Calculated properties

TASK run on SnPbS2 (space group #38), +2% biaxial strain in the (001) plane (remark: doubtful: the k-points may have missed a band edge, or a crossing of bands) finished: m_e* = 0.24 m_0
r2SCAN+D4 run on C14H8N2Se3 (space group Pca21), at 2 GPa finished: m_e* = 2.63 m_0
HSE06+D3 run on C7H6N2 (space group #4), at 1 GPa finished: m_e* = 2.67 m_0
DFT (PBEsol) run on SnCdPb3Te5 (space group #160), +0.8% biaxial strain in the (0001) plane finished: m_e* = 0.12 m_0
HSE06+D3(BJ) run on HgInBr4 (space group P-1), on the lattice of HgGaBr4 finished: m_e* = 0.75 m_0
r2SCAN meta-GGA run on Pb2ZnO2Cl2 (space group C2/m), on the lattice of Sn2ZnO2Cl2 finished: m_e* = 0.44 m_0
DFT (PBEsol) run on Li2C2N2SeS (space group #6) finished: m_e* = 1.44 m_0
HSE06 hybrid DFT run on Mg5PbSe4Te2 (space group #156) finished: m_e* = 0.86 m_0
vdW-DF2 run on CsSe3 (space group #2), on the lattice of CsS3 finished: m_e* = 0.68 m_0
r2SCAN+rVV10 run on P4Se2S3 (space group #15) finished: m_e* = 0.52 m_0
PBEsol+D3(BJ) run on C2H4S2 (space group #33), +0.75% shear strain between [010] and [100] (remark: doubtful: the cell may not be fully relaxed) finished: m_e* = 2.39 m_0
MGGAC run on AgKO2 (space group #12) finished: m_e* = 0.93 m_0
r2SCAN meta-GGA run on dreyerite (BVO) finished: m_e* = 1.31 m_0
PBEsol+D3 run on RbNa2Li3P2 (space group R-3m) finished: m_e* = 0.16 m_0
HSE06 hybrid DFT run on SnMg2SiN4 (space group #121) finished: m_e* = 0.26 m_0
r2SCAN meta-GGA run on ScKSSe (space group #160) finished: m_e* = 0.71 m_0
DFT (PBEsol) run on VSr3N3 (space group #63) finished: m_e* = 0.99 m_0
LMBJ run on BiSr2CsO5 (space group #71), on the lattice of RbSr2BiO5 finished: m_e* = 0.85 m_0
DFT (PBEsol) run on Zn4Hg2S3Se3 (space group #156) finished: m_e* = 0.06 m_0
LAK run on La2GeBr2 (space group #164), +3.38% shear strain between [1-100] and [11-20] (remark: doubtful) finished: m_e* = 0.35 m_0
AM05 run on AlAg2NaCl6 (space group #146), +2.4% biaxial strain in the (10-10) plane finished: m_e* = 0.35 m_0
r2SCAN+D3(BJ) run on C7H5Cl2NO2 (space group #2), on the lattice of C7H5Br2NO2 (remark: doubtful) finished: m_e* = 6.01 m_0
HLE16 run on HfPbSe3 (space group #221) (remark: doubtful) finished: m_e* = 0.30 m_0
r2SCAN meta-GGA run on WMoCa6O12 (space group #148), +2% uniaxial strain along [11-20] (remark: doubtful) finished: m_e* = 4.68 m_0
DFT (PBEsol) run on NiCs2BrCl5 (space group #107), +2.4% biaxial strain in the (001) plane, other dimensions held (remark: doubtful) finished: m_e* = 1.06 m_0
rSCAN run on molybdenum trisulphide (space group #173) finished: m_e* = 0.79 m_0
HLE16 run on In2Al3AuSe8 (space group #81) finished: m_e* = 0.30 m_0
SOGGA run on Li2RaGeSe4 (space group I-42m), -2.4% uniaxial strain along [100] finished: m_e* = 0.37 m_0
DFT (PBEsol) run on HgLiFrS2 (space group #119), on the lattice of FrLiHgSe2 finished: m_e* = 0.16 m_0
WC run on BTO (space group #38) finished: m_e* = 0.78 m_0; vs lab value: BaTiO3 (P4mm): electron mass = 6.5 m_e
r2SCAN meta-GGA run on copper(I) dicyanamide (space group #62) (remark: doubtful) finished: m_e* = 0.62 m_0
HSE12+SOC run on C3H3ClN2O3 (space group #11) finished: m_e* = 3.56 m_0